Simulation summary

Compound; Symmetry; Functional; Result
URbCl4; C2/c, #15; r2SCAN+U; "minimum U–Cl interatomic distance 2.87 Å; minimum Rb–Cl interatomic distance 3.36 Å"
Ce2SrSe4; I-42d, #122; r2SCAN+rVV10; "minimum Ce–Se interatomic distance 2.99 Å; minimum Sr–Se interatomic distance 3.08 Å"
InS; P-6m2, #187; r2SCAN+rVV10; minimum In–S interatomic distance 2.52 Å
Zr2TiIn; C2/m; DFT-r2SCAN; "minimum Zr–Ti interatomic distance 2.93 Å; minimum Zr–In interatomic distance 3.05 Å"
Ge4Se9; Pca21; r2SCAN+rVV10; "minimum Ge–Se interatomic distance 2.34 Å; shortest Se–Se bond length 2.37 Å"
C15H16N2O3S; P-1, #2; r2SCAN+rVV10; "minimum H–N interatomic distance 1.02 Å; minimum C–H interatomic distance 1.08 Å; minimum C–O interatomic distance 1.23 Å; shortest C–C bond length 1.38 Å; minimum O–S interatomic distance 1.44 Å"
SnGa4La5Sb10; P1, #1; r2SCAN+rVV10; "shortest Ga–Ga bond length 2.54 Å; minimum Ga–Sb interatomic distance 2.65 Å; minimum Ga–Sn interatomic distance 2.72 Å; shortest Sb–Sb bond length 3.10 Å; minimum La–Sb interatomic distance 3.29 Å"
WO3; Pm, #6; DFT-r2SCAN; minimum W–O interatomic distance 1.69 Å
VSn2F6; C2/c, #15; r2SCAN+U; "minimum Sn–F interatomic distance 2.09 Å; minimum V–F interatomic distance 2.09 Å"
SnGaSr2Se5; Cmc21, #36; r2SCAN+rVV10; "minimum Ga–Se interatomic distance 2.36 Å; minimum Sn–Se interatomic distance 2.66 Å; minimum Sr–Se interatomic distance 3.10 Å"
La5KS8; I-4, #82; DFT-r2SCAN; "minimum La–S interatomic distance 2.89 Å; minimum K–S interatomic distance 3.07 Å"
ScLi3Br6; C2, #5; r2SCAN+rVV10; "minimum Sc–Br interatomic distance 2.65 Å; minimum Li–Br interatomic distance 2.67 Å"